| Crystal | System | Theory | Remark | Enthalpy of activation at 298 K (singlet pathway, from separated reactants) [kJ/mol] |
|---|---|---|---|---|
| homogeneous gas-phase protolytic reaction between Hf(CH$_{3}$O)$_{2}$(OH)$_{2}$ and H$_{2}$O producing Hf(CH$_{3}$O)(OH)$_{3}$ and CH$_{3}$OH | - | ωB97M-V//ωB97X-D3(BJ) | this method missed its lab check on activation energies; the saddle lies below the separated products | -15.5 |
| gas-phase silylation Cu(iPr-amd) + SiHCl3 → Cu(SiCl3) + HiPr-amd | HiPr-amd: N,N'-diisopropylacetamidine, iPr-amd: N,N'-diisopropylacetamidinate | PW6B95-D3(BJ)//ωB97X-D3(BJ) | not checked against measurements; the saddle lies below the separated products | -42.3 |
| Ta(CH$_{3}$)$_{3}$Cl$_{2}$ + CH$_{3}$C(O)OH → Ta(CH$_{3}$C(O)O)(CH$_{3}$)$_{3}$Cl + HCl (protonolysis, gas phase) | - | ωB97M-V//ωB97X-D3(BJ) | this method missed its lab check on activation energies; the saddle lies below the separated products | -8.7 |
| gas-phase reaction Mo(N(CH3)2)4 + C6H5OH → Mo(OC6H5)(N(CH3)2)3 + HN(CH3)2 | second reactant: a molecular model of a phenolic hydroxyl; surface modeled: an oxidised carbon mask, or a resist | PW6B95-D3(BJ)//ωB97X-D3(BJ) | not checked against measurements | -11.6 |